DFT results

| crystal | symmetry | system | functional | remark | result |
|---|---|---|---|---|---|
| Al3Zr (zirconium trialuminide) | I4/mmm, no. 139 | free-standing 2 nm thick (101) film, D0_23 structure, 41-layer slab, both surfaces Al-terminated, cut plane 0.49 Å above the next Al layer, T = 300 K, current along [010], projected onto atomic spheres | r²SCAN | - | ballistic conductance projected onto layer 13 from the top (Al), normalised to the total 0.6 %; ballistic conductance projected onto layer 14 from the top (Zr), normalised to the total 6.2 %; ballistic conductance projected onto layer 15 from the top (Al), normalised to the total 0.6 %; ballistic conductance projected onto layer 16 from the top (Al), normalised to the total 0.7 %; ballistic conductance projected onto layer 17 from the top (Al), normalised to the total 0.5 %; ballistic conductance projected onto layer 18 from the top (Al), normalised to the total 0.6 % |
| Mo3Si (trimolybdenum silicide) | Pm-3n, no. 223 | free-standing 1.41 nm thick (100) film, projected on atom-centered spheres, transport at 300 K along the in-plane <100> axis of higher resistivity, slab of 11 atomic layers ending in Mo/Si planes on both sides | r²SCAN | - | ballistic conductance projected onto layer 1 from the top (Mo + Si), normalized to the total 15.8 %; ballistic conductance projected onto layer 2 from the top (Mo), normalised to the total 5.8 %; ballistic conductance projected onto layer 3 from the top (Mo + Si), normalized to the total 7.3 %; ballistic conductance projected onto layer 4 from the top (Mo), normalised to the total 4.4 %; ballistic conductance projected onto layer 5 from the top (Mo + Si), normalized to the total 10.7 %; ballistic conductance projected onto layer 6 from the top (Mo), normalised to the total 5.9 % |
| Au (gold) | Fm-3m, no. 225 | free-standing 1.19 nm thick (111) film, 5-atomic-layer slab, ordered Cl adsorption on the top side at 6.8 × 10¹⁴ atoms/cm², conduction along [10-1] at 300 K, site-projected within atomic spheres | r²SCAN | the adsorbed atoms are so close that they probably repel and overlap | G_ads/G_total (ballistic, adsorbed Cl) 9.4 %; ballistic conductance projected onto layer 1 from the top, normalized to the total 15.1 %; ballistic conductance projected onto layer 2 from the top, normalized to the total 18.6 %; ballistic conductance projected onto layer 3 from the top, normalized to the total 18.9 %; ballistic conductance projected onto layer 4 from the top, normalized to the total 18.9 %; ballistic conductance projected onto layer 5 from the top, normalized to the total 19.1 % |
| Al1 Mo3 | Pm-3n, no. 223 | free-standing 0.81 nm diameter [110] nanowire, 24-atom Al6Mo18 repeat unit, axial transport at 300 K, atomic-sphere projection | r²SCAN | magnetic here, unlike the bulk, perhaps spuriously; functionals differ widely on its moments; its moments gain little, and may vanish with more k-points; very sensitive to the Fermi level | relative contribution of under-coordinated atoms to the ballistic conductance 90.0 % |
| CoSi | P213 | free-standing 1.86 nm thick (110) film, 36 atomic layers, both faces Si-terminated and cut 0.58 Å above the next Co/Si layer, 300 K, current along [001], by projection on atomic spheres | r²SCAN | magnetic here, unlike the bulk, perhaps spuriously; functionals differ widely on its moments | ballistic conductance projected onto layer 7 from the top (Si), normalised to the total 0.3 %; ballistic conductance projected onto layer 8 from the top (Co + Si), normalized to the total 5.2 %; ballistic conductance projected onto layer 9 from the top (Co), normalised to the total 6.0 %; ballistic conductance projected onto layer 10 from the top (Co), normalised to the total 5.9 %; ballistic conductance projected onto layer 11 from the top (Co + Si), normalized to the total 5.8 %; ballistic conductance projected onto layer 12 from the top (Si), normalised to the total 0.2 % |
| CuAl2 (copper dialuminide) | I4/mcm, no. 140 | free-standing 1.12 nm thick (101) film, atomic layers: 18, termination: Al on Cu (both surfaces), as-cut outer layer spacing: 0.34 Å, adsorbate: H (ordered, top surface, 4.3 atoms/nm²), temperature: 300 K, current direction: [1-1-1], projection: atomic spheres | r²SCAN | - | ballistic conductance projected onto layer 12 from the top (Al), normalised to the total 3.9 %; ballistic conductance projected onto layer 13 from the top (Al), normalised to the total 3.2 %; ballistic conductance projected onto layer 14 from the top (Cu), normalised to the total 9.5 %; ballistic conductance projected onto layer 15 from the top (Al), normalised to the total 3.5 %; ballistic conductance projected onto layer 16 from the top (Al), normalised to the total 4.1 %; ballistic conductance projected onto layer 17 from the top (Cu), normalised to the total 8.9 % |
| PdSi | Pnma | free-standing 0.86 nm thick (010) film, 5 atomic layers, 300 K, current along [100], by projection on atomic spheres | r²SCAN | - | ballistic conductance projected onto layer 1 from the top (Pd + Si), normalized to the total 24.3 %; ballistic conductance projected onto layer 2 from the top (Pd + Si), normalized to the total 18.0 %; ballistic conductance projected onto layer 3 from the top (Pd + Si), normalized to the total 15.4 % |